Formula & Space group & Theory & Frequency of the most intense IR-active phonon [1/cm] & IR intensity of the most intense mode [km/mol] & Infrared intensity sum [km/mol] & Highest polar LO phonon frequency [1/cm] \\
\hline
monoclinic Sm₂MnTiO₆ & No. 14 & r2SCAN+U and HSE06 & 349 & 1458 & 11279 & 681 \\
Zn5Te4S & Imm2 & r2SCAN+rVV10 and r2SCAN & 180 & 311 & 1850 & 313 \\